Calculated properties

hexagonal La2O2S [P-3m1] was studied in DFT-r2SCAN, where its O p character of the valence band edge equals 11 %. monoclinic Ba2Bi2O2Se3 [C2/m, No. 12] was studied in r2SCAN+rVV10, where its O p character of the valence band edge equals 6 %. orthorhombic LaGaOSe2 [Pca2_1, No. 29] was studied in DFT-r2SCAN, where its O p character of the valence band edge equals 11 %. Within r2SCAN+rVV10, orthorhombic Bi2O2S [Pnnm, No. 58] is found to have an O p character of the valence band edge of 18 %. tetragonal TlLaO2Cl2 [P4mm, No. 99] was studied in r2SCAN+rVV10, where its O p character of the valence band edge equals 74 %. Within r2SCAN+rVV10, tetragonal NbOCl3 [P-42_1m, No. 113] is found to have an O p character of the valence band edge of 14 %. monoclinic rubidium sodium nickel oxide (RbNaNiO3) [C2/c, No. 15] was studied in DFT-r2SCAN, where its O p character of the valence band edge equals 69 %. Within r2SCAN+rVV10, orthorhombic TlOCl [Pmmn, No. 59] is found to have an O p character of the valence band edge of 81 %. rhombohedral silver tantalum oxide (AgTaO3) [R-3c, No. 167] was studied in DFT-r2SCAN, where its O p character of the valence band edge equals 46 % and its Ag d-orbital contribution to the top of the valence band equals 52 %. Within DFT-r2SCAN, tetragonal BaSrOSe [P4/nmm, No. 129] is found to have an O p character of the valence band edge of 30 %. orthorhombic potassium copper palladium oxide (KCuPdO2) [Imma, No. 74] was studied in DFT-r2SCAN, where its O p character of the valence band edge equals 22 % and its Cu d-orbital contribution to the top of the valence band equals 35 %. Within DFT-r2SCAN, tetragonal barium copper oxide (BaCu2O2) [I4_1/amd, No. 141] is found to have an O p character of the valence band edge of 20 % and a Cu d-orbital contribution to the top of the valence band of 63 %. wurtzite-derived β-CuGaO2 was studied in DFT-r2SCAN, where its O p character of the valence band edge equals 13 % and its Cu d-orbital contribution to the top of the valence band equals 80 %. Ra2OSe [Pmmn] was studied in DFT-r2SCAN, where its O p character of the valence band edge equals 51 %. tetragonal potassium sodium copper oxide (KNa4CuO3) [P4mm, No. 99] was studied in DFT-r2SCAN, where its O p character of the valence band edge equals 47 % and its Cu d-orbital contribution to the top of the valence band equals 50 %. Within DFT-r2SCAN, monoclinic Ba2HgO2I2 [C2/m, No. 12] is found to have an O p character of the valence band edge of 22 %. orthorhombic manganese oxide (MnO2) [Pbcn, No. 60] was studied in DFT-r2SCAN, where its O p character of the valence band edge equals 72 %. Ba3In2O5Cl2 [I4/mmm] was studied in DFT-r2SCAN, where its O p character of the valence band edge equals 92 %. monoclinic sodium iron oxide (Na2FeO3) [C2/m, No. 12] was studied in DFT-r2SCAN, where its O p character of the valence band edge equals 66 %. tetragonal Ba2OSe [P4/nmm, No. 129] was studied in DFT-r2SCAN, where its O p character of the valence band edge equals 28 %. Ba3Cd2O3S2 [R3m] was studied in DFT-r2SCAN, where its O p character of the valence band edge equals 77 %. Within DFT-r2SCAN, FeVO4 [P3121] is found to have an O p character of the valence band edge of 70 %.